First-principles data

We ran WC on PtPdNi2SiGe3 (space group Pm) (-2.4% uniaxial strain along [001]) and found that its DOS within ~0.2 eV of EF is 0.312 states/eV per atom.

We ran HSE06 hybrid DFT on H2 Li2 O1 S1 (space group P1) (ordered, space group P1, 58% unlike pairs) and found that its density ρ is 1.547 g/cm^3, its mean nearest-neighbor separation is 1.441 angstrom, its unit-cell edge length a is 6.782 angstrom, its cell length b is 7.318 angstrom and its unit-cell edge length c is 7.377 angstrom.

We ran PBEsol+DMFT on Pt7Ni intermetallic (space group Fm-3m) (-3% [111] uniaxial strain, lateral dimensions fixed) and found that its largest persistent d-electron local moment in the paramagnet is 0.725 μ_B, its largest instantaneous d-shell moment m_inst is 1.053 μ_B and its ratio of the quasiparticle effective mass to the band mass is 1.351.

When SrAlBi2 intermetallic (space group P4/mmm) is calculated with DFT (PBEsol), the compression modulus is 45 GPa.

When InGeTe2 (space group Imma) is calculated with WC (remark: doubtful: it includes the strain energy of another functional's geometry), the formation energy per atom is -0.20 eV per atom.

We ran r2SCAN+rVV10 on germanium-III (+0.5% biaxial strain parallel to (001)) and found that its electron band mass is 0.10 m_0. Experimentally, unstrained Ge (Fd-3m) has an electron mass of 0.082 m_e (light electrons (smaller of two masses)).

We ran r2SCAN+D3(BJ)+SOC on As2 Si1 Zr6 (space group P-62m) and found that its V/N is 19.5 A^3/atom.

When scandium nickel titanium silicide (ScNiTiSi2) (space group C2/m) is calculated with DFT (PBEsol), the DOS within ~0.2 eV of EF is 0.522 states/eV per atom.

When C6H2B2Cl2Se4 (space group P-1) (-2% biaxial strain parallel to (001)) is calculated with r2SCAN+D3(BJ), the unit-cell edge length a is 4.021 angstrom, the cell length b is 7.160 angstrom, the unit-cell edge length c is 10.64 angstrom, the density ρ is 2.666 g/cm^3, the mean nearest-neighbor separation is 1.528 angstrom and the shortest Se–X distance (X in the first shell) is 1.895 angstrom.

When B4 C1 Cl6 O1 (space group R3m) (under an applied pressure of 2 GPa) is calculated with MN12-SX, the theoretical direct band gap is 5.447 eV.

We ran HSE06 hybrid DFT on CrPt intermetallic (space group Pmma) (remark: not the ground state; doubtful) and found that its theoretical energy gap is 0.00 eV.

When strontium nickel silver silicide (SrNiAgSi) (space group R3m) is calculated with HSE06 hybrid DFT, the theoretical energy gap is 0.00 eV.

We ran r2SCAN meta-GGA on NbCo4Mo5 (space group P4/mmm) (on the lattice of NbW4Mo5) and found that its DOS within ~0.2 eV of EF is 0.794 states/eV per atom, its near-EF spin polarization is 24.51 % and its maximum site-projected spin moment is 1.935 μ_B.

We ran PET-OMAD-S (machine-learned potential) on C1 Hf1 N2 Zr3 (space group Imm2) and found that its lowest zone-center optical phonon frequency (negative if imaginary) is 161.5 cm^-1.

When cobalt(III) selenide (Co2Se3) (space group R-3) is calculated with PET-OMat-S (machine-learned potential), the C44 is 41.28 GPa, the νH is 0.256, the polycrystalline longitudinal sound velocity is 4.207 km s⁻¹, the isotropic aggregate VS is 2.409 km s⁻¹ and the elastic-constant Debye temperature TD is 310.2 K.

When Al1 As2 Ga5 Sb4 (space group Cm) is calculated with DFT-LDA (remark: doubtful: the gap is so narrow that the bands may be crossed or inverted), the theoretical direct band gap is 0.086 eV.

When Hg1 Mg1 Se1 Te1 (space group P-4m2) is calculated with PET-OMat-S (machine-learned potential), the C44 is 19.25 GPa, the νH is 0.335, the polycrystalline longitudinal sound velocity is 3.211 km s⁻¹, the isotropic aggregate VS is 1.600 km s⁻¹ and the elastic-constant Debye temperature TD is 168.3 K.

We ran DFT (PBEsol) on potassium lithium tin chloride (KLiSn4Cl10) (space group I422) (under an applied pressure of 4.5 GPa) and found that its mh* (harmonic average over directions) is 0.854 m_0.

We ran HSE06 hybrid DFT on barium lanthanum manganese sulfide (BaLaMn2S5) (space group P4/mmm) (-0.75% biaxial strain parallel to (001)) and found that its theoretical energy gap is 0.00 eV.

We ran MACE-MPA-0 (machine-learned potential) on sodium lithium lutetium phosphide (NaLi2LuP2) (space group P-3m1) and found that its V/N is 17.5 A^3/atom.

When strontium tin nickel fluoride (SrSn2NiF8) (space group P2/m) (constrained to the SrCo2NiF8 lattice) is calculated with DFT (PBEsol), the mean nearest-neighbor separation is 2.066 angstrom and the mean Sn-site bond distance (CN = 6) is 2.278 angstrom.

When C3 O1 Ti4 (space group Cmmm) is calculated with TPSS, the DOS within ~0.2 eV of EF is 0.323 states/eV per atom.

When Bi1 F6 N1 Se2 (space group Cmmm) is calculated with r2SCAN+D3(BJ) (remark: doubtful: two programs disagree under rev-vdW-DF2), the electron band mass is 0.48 m_0.

We ran rVV10 on C5H9I4Hg2NO2 (space group P1) and found that its elastic-constant Debye temperature TD is 134.2 K.